DFT results

- NaFeO₂ (space group R3̄m, no. 166), -0.8% uniaxial strain along [0001]: r2SCAN maximum local spin moment 3.851 μB [experiment: unstrained NaFeO2 (β, Pna21): ordered moment = 4.2 μB (for Fe, 290 K)]
- Hf₃GeO₈ (space group Pmm2, no. 25), on the lattice of Hf3SnO8: PBE average distance from each atom to its closest neighbor 1.975 Å, average distance from the Ge site to its 4 nearest neighbors 1.923 Å
- PdCo₂RuGe₂ (space group P6̄m2, no. 187): PBE average volume per atom 13.5 A^3/atom
- La₂CdSe₄ (space group I4̄2d, no. 122): PBE unit cell dimension a 8.946 Å, cell parameter along the c axis 9.411 Å, calculated density 6.227 g/cc, average distance from each atom to its closest neighbor 2.875 Å [experiment: La2CdSe4 (Th3P4 type, I-43d): density = 6.63 g/cm³]